Q: What does HSE06 ΔSCF on r2SCAN+rVV10 geometries give for a surface Ga atom (bonded to 3 As, and to O of the adsorbate; 0.5 Å below the adsorbate-free surface's top heavy atom) beside intact adsorbed EtOH on bare GaAs(110) (coverage 0.74 per nm²) (remark: its lab check passed, but had no case like this)?
A: The ΔBE(Ga 2p3/2) vs. the substrate peak is 0.19 eV.

Task: estimate the r2SCAN+rVV10 result for wurtzite AlN co-doped with Be (12.5% of cation sites) and Ti (12.5% of cation sites) (zero stress, one Al36Be6Ti6N48 special quasirandom structure (SQS)).
Answer: static dielectric constant perpendicular to c at fixed strain 9.50 and clamped static relative permittivity along the c axis 12.89

Task: estimate the RPBE result for Ni at the Cu/TiN coincidence phase boundary with (111) planes facing each other and Ti-terminated TiN (A = 0.66 nm² per solute, coincidence lattice of 4:3 surface meshes, azimuthal rotation 30°, TiN strained by -2.4% and -2.4%) (remark: not checked against measurements; an idealized interface, with no sites tried inside the TiN).
Answer: E_seg,min (from a bulk Cu substitutional site, negative if bound) -0.20 eV

Q: What does r2SCAN+rVV10//rev-vdW-DF2 give for SiClN(CH3)2(ads) → SiN(CH3)2(ads) + Cl(ads) on Si-terminated CoSi2(111) (remark: not checked against measurements)?
A: The ΔE_r (each adsorbed species calculated separately) is 0.07 eV.

Task: estimate the PBE0-D3(BJ)//ωB97X-D3(BJ) result for the gas-phase electron-impact dissociative ionization e + WO2Cl → WO2⁺ + Cl + 2e (remark: not checked against measurements).
Answer: thermochemical onset at 0 K 13.61 eV

Task: estimate the r2SCAN ΔSCF on r2SCAN+rVV10 geometries result for a Si atom (bonded to 2 F, and to 2 Ir of the surface) of intact adsorbed SiF2 on bare Ir(111) (coverage 0.98 per nm²) (remark: its lab check passed, but had no case like this).
Answer: silicon 2p3/2 electron binding energy below the Fermi level after calibration against a single experimental peak 100.60 eV

Q: What does B2GP-PLYP-D3(BJ)//ωB97X-D3(BJ) give for the gas-phase dissociative ionization e⁻ + Co(MeCp)(CO)2 → Co(CO)2 + MeCp⁺ + 2 e⁻ (remark: not checked against measurements; spin-contaminated; a ground state's spin is unsure)?
A: The thermochemical onset at 0 K is 11.74 eV.

Task: estimate the ωB97X-D3(BJ) result for the metathesis reaction BCl3 + Si2H6 → BHCl2 + SiH3SiH2Cl in the gas phase.
Answer: distance between the B and Cl atoms of the reacting bond in the first reactant 1.74 Å, Mayer bond index for the B-Cl bond that reacts in the first reactant 1.33, B partial charge in the first reactant (Hirshfeld scheme) 0.16 e, reacting Si-H bond distance in reactant 2 1.49 Å, Mayer's bond order for the reacting silicon-hydrogen bond in the second-listed reactant 0.95 and Hirshfeld atomic charge of Si at the reaction center in reactant 2 0.2 e

Task: estimate the optB88-vdW//rev-vdW-DF2 result for the reaction CH3O* → HCHO* + H* on W(110) (remark: the same calculation in rev-vdW-DF2 missed its lab check).
Answer: transition-state energy relative to the adsorbed reactant 0.93 eV

Task: estimate the transition-state theory on r2SCAN+rVV10 result for the reaction MoCl5 → MoCl4* + Cl* at a full inhibitor layer of C6H6 (bound by C6H6 → C6H5* + ½ H2; 2.6 per nm²), less one molecule per cell, on clean Mo(110) (surface cell area 1.54 nm², p = 10 Pa) (remark: not checked against measurements; no saddle was found; the products lie above the transition state; with estimated vibrations).
Answer: log10 of forward reaction events per site per second at 400 °C, disregarding the reverse reaction 4.1

Task: estimate the binary-encounter-Bethe (BEB) theory on Hartree-Fock orbitals with an ωB97M-V threshold result for gaseous AsF4 (name: arsenic tetrafluoride) (remark: not checked against measurements).
Answer: Maxwellian electron-impact ionization rate coefficient at T_e = 2 eV 1.7e-17 m³/s, Maxwellian electron-impact ionization rate coefficient at T_e = 3 eV 2.2e-16 m³/s, Maxwellian electron-impact ionization rate coefficient at T_e = 5 eV 2.5e-15 m³/s and Maxwellian electron-impact ionization rate coefficient at T_e = 10 eV 2.2e-14 m³/s

Q: What does r2SCAN give for polar orthorhombic (Pca21) Hf0.5Zr0.5O2 with Y on 6.25% of the cation sites and compensating vacancies on 1.56% of the O sites ((001) film at -2% biaxial strain, one quasi-random Hf15Zr15Y2O63 cell, single domain, axis 1 the long one and 3 along the polarization as counted from fluorite) (remark: not checked against measurements)?
A: The elastic stiffness constant C11 is 425 GPa, the elastic stiffness constant C22 is 395 GPa, the elastic stiffness constant C33 is 415 GPa, the elastic stiffness constant C23 is 146 GPa, the elastic stiffness constant C13 is 136 GPa and the elastic stiffness constant C12 is 191 GPa.

Task: estimate the ωB97M-V//r2SCAN+rVV10 result for the reaction O-H* + InMe2(dmp) → O-InMe(dmp)* + CH4 (first ligand exchange; dmp = 3-dimethylaminopropyl) on (010)-oriented β-Ga2O3 with a hydroxylated surface, 5.8 terminal and 5.8 bridge-bonded OH per nm² (surface cell area 1.37 nm²) (remark: not checked against measurements).
Answer: binding energy before reaction (negative if bound) -1.00 eV and ΔE_rxn from the separated reactants to the separated products, at the most favourable site found -1.68 eV

Task: estimate the optB88-vdW//rev-vdW-DF2 result for TiHF adsorbed on N/Ti-terminated TiN(100) (remark: the same calculation in rev-vdW-DF2 missed its lab check).
Answer: ΔE_form with Ti(s) and HF(g) as reference states -1.82 eV

Q: What does B2GP-PLYP-D3(BJ)//ωB97X-D3(BJ) give for the gas-phase dissociative electron attachment e⁻ + TiCl3(OH) → TiCl3 + OH⁻ (remark: not checked against measurements)?
A: The thermochemical onset at 0 K is 2.77 eV.

Task: estimate the r2SCAN result for a niobium substitutional on cerium (Nb_{Ce}) in fluorite CeO2 (remark: this charge state isn't settled).
Answer: nearest-neighbor Nb-O distance (charge state +2) 1.92 Å, Nb off-site displacement, q = +2 0.13 Å, nearest-neighbor Nb-O distance (charge state 0) 1.92 Å and Nb off-site displacement, q = 0 0.03 Å

Task: estimate the vdW-DF2 result for GeH4/Cu(111), clean surface (molecular adsorbate, areal density 1.14 nm⁻²) (remark: the same calculation in r2SCAN+rVV10 missed its lab check; at best metastable, as a reacted form is lower in r2SCAN+rVV10).
Answer: adsorption energy, negative when adsorption is favourable -0.20 eV

Q: What does ωB97M-V//ωB97X-D3(BJ) give for the gas-phase reaction ReO2F3⁻ → ReOF3⁻ + O (remark: not checked against measurements; far from the other functionals)?
A: The energy change on dissociation at 0 K is 5.59 eV.

Task: estimate the r2SCAN+rVV10 result for the etch step (*Ge)(*GeH)(*Si)Si(OH) + H2O(g) → (*Ge)(*GeH)Si(OH)2 + *SiH (H2O breaking the Si-Si back bond) on (100) surface of Si0.5Ge0.5 whose dimers each carry OH on silicon and H on germanium, on alternate sides of the row (1.22 nm² surface cell, reaction at Si breaking its 2.36 Å bond, initial-state bond distances 1.66 Å (O), 2.36 Å (Si), 2.40 Å (Ge) and 2.47 Å (Ge)) (remark: one random arrangement of the alloy).
Answer: Δμ_z per cell (TS − initial surface, z pointing out of the surface) 0.20 e Å, Hirshfeld atomic charge q(O) of the reacting atom at the TS -0.13 e, Hirshfeld atomic charge q(H) of the reacting atom at the TS 0.10 e and change Δp in the outward component of the cell's electric dipole moment from the starting surface to the final state with products adsorbed 0.00 e Å

Q: What does PBEsol on rescaled r2SCAN geometries give for an isolated 1.17 nm thick (001) slab of tetragonal MoSi2 (space group I4/mmm) (9 atomic layers thick, terminated on each side by Si 1.29 Å above the next Mo plane before relaxation, ordered top-side F adsorption at 9.7×10¹⁴ atoms/cm², [010] transport at 300 K) (remark: not checked against measurements)?
A: The conductance per unit width in the ballistic limit is 5.67 G₀/nm, the ballistic conductance per unit area is 0.375 ×10¹⁵ S/m², the ballistic conductance per unit area relative to bulk is 3.19, the electrical conductivity normalized to the bulk value for the same constant relaxation time is 2.26 and the ballistic conductance ratio G/G_clean (same crystallographic direction) is 1.48.

Q: What does r2SCAN-D4//ωB97X-D3(BJ) give for gaseous RhFCl2 (name: dichlorofluororhodium) (remark: not checked against measurements)?
A: The IP_vert is 10.07 eV and the vertical electron affinity is 3.14 eV.

Task: estimate the LDA result for w-Al0.75Sc0.25N:La with La at 4.17% of cation sites (zero stress, single Al34Sc12La2N48 SQS, lowest-energy unconstrained switching path found, 48 f.u. reversed) (remark: not checked against measurements).
Answer: barrier height for polarization switching 71.2 meV per formula unit

Q: What does LDA give for rutile TiO2 with 1 Ti replaced by Ga and 1 by V in a supercell of 8 formula units (lowest in energy of the arrangements tried, relaxed to σ_ij = 0, P1 space group, indexed on the ideal rutile cell with a ≤ b) (remark: the same calculation in r2SCAN+rVV10 missed its lab check; the cell is polar, so this may be a frozen ferroelectric's response; undoped rutile TiO2 comes out much too soft)?
A: The soft phonon frequency for polarization along a is 84 cm^-1, the frequency of the soft mode polarized along b is 84 cm^-1, the soft-mode frequency along the c axis is 199 cm^-1, the relative contribution of the soft mode to the lattice dielectric constant along a is 0.13, the Δε_soft/ε_ion along b is 0.24 and the fraction of the c-axis ionic permittivity due to the soft mode is 0.41.

Q: What does transition-state theory on r2SCAN+rVV10 give for the reaction GeH4(g) → GeH3* + H* (dissociative adsorption) at the two atoms of one dimer (bare Si and bare Si) on clean Si(001)-(2×1) with one Ga atom in the nearest equivalent top-layer site not bonded to the reaction site (surface cell area 2.36 nm²) (remark: this method missed its lab check on barriers)?
A: The log10 k (s⁻¹) for barrier crossing from the adsorbed state, 800 °C is 9.7 and the log10 k (s⁻¹) for barrier crossing from the adsorbed state, 1000 °C is 10.0.

Task: estimate the r2SCAN result for the antiphase boundary on (112) in BP (space group F-43m) (mean of two inequivalent boundaries).
Answer: normal displacement across the fault (positive for expansion) 0.007 Å

Q: What does LDA give for wurtzite Al0.75Sc0.25N with O on 6.25% of the anion sites and compensating vacancies on 2.08% of the cation sites ((0001) film at +3% biaxial strain, one quasi-random Al35Sc12N45O3 cell) (remark: the same calculation in r2SCAN+rVV10 missed its lab check)?
A: The electronic dielectric constant in the basal plane is 5.07 and the high-frequency dielectric constant parallel to the c axis is 5.32.

Task: estimate the RPBE-D3//r2SCAN+rVV10 result for EtI adsorbed on dried amorphous SiO2, with strained, exposed Si and 1.4 free OH per nm² (molecular adsorbate, areal density 0.69 nm⁻²) (remark: the same calculation in r2SCAN+rVV10 missed its lab check; one small patch, and a learned potential made the glass; the surface is metastable, as it has a lower form).
Answer: adsorption energy, negative when adsorption is favourable -0.62 eV

Task: estimate the ωB97M-V//r2SCAN+rVV10 result for the reaction O-H* + Hf(MeCp)2Me(OMe) → O-Hf(MeCp)2(OMe)* + CH4 (Hf(MeCp)2Me(OMe) = methoxo(methyl)bis(methylcyclopentadienyl)hafnium) at a full inhibitor layer of bis(dimethylamino)dimethylsilane (bound by SiMe2(NMe2)2 + H* → SiC4H12N* + C2H7N; 1.7 per nm²) on a-HfO2 with a surface OH coverage of 6.7 per nm² (1.19 nm² surface unit cell) (remark: not checked against measurements; a surface atom is drawn up, over an unknown barrier; one patch of a glass that a learned potential made).
Answer: ΔE_r for forming the adsorbed products from the non-interacting reactants -1.05 eV

Task: estimate the LDA result for AlN with 33.3% cation-site Sc doping in the layered-hexagonal (h-BN-type) phase, layers held planar (in-plane lattice fixed to that of wurtzite (0001) at -3% biaxial strain, one Al32Sc16N48 special quasirandom structure) (remark: not checked against measurements).
Answer: energy relative to the wurtzite film 415.1 meV per formula unit

Q: What does transition-state theory with Eckart tunneling on r2SCAN-D4//ωB97X-D3(BJ) give for the gas-phase ligand exchange Si(CH3)3(N(CH3)2) + SiH3N(CH3)2 → Si(CH3)2(N(CH3)2)2 + SiH3CH3 (remark: not checked against measurements)?
A: The log10 of the high-pressure-limit rate constant (cm³ molecule⁻¹ s⁻¹) at 100 °C is -47.8, the log10 of the high-pressure-limit rate constant (cm³ molecule⁻¹ s⁻¹) at 200 °C is -41.5, the log10 of the high-pressure-limit rate constant (cm³ molecule⁻¹ s⁻¹) at 300 °C is -37.3 and the log10 of the high-pressure-limit rate constant (cm³ molecule⁻¹ s⁻¹) at 400 °C is -34.4.

Task: estimate the r2SCAN result for an O atom (bonded to 2 In and 1 Ga at 1.88 to 2.10 Å) in amorphous InGaO_x (In/Ga = 3/1) (quenched, defect-free, sample ID 4) (remark: such values missed their lab check; a learned potential made the glass).
Answer: oxygen-17 quadrupolar coupling C_Q 6.21 MHz and EFG tensor asymmetry 0.07

Q: What does LAK on r2SCAN geometries give for an O atom (bonded to 1 In and 2 Ga at 1.88 to 2.24 Å) in low-density amorphous InGaZnO4 (5.53 g/cm³) (quenched, defect-free, sample ID 8) (remark: such values missed their lab check; a learned potential made the glass)?
A: The oxygen-17 quadrupolar coupling C_Q is 2.99 MHz.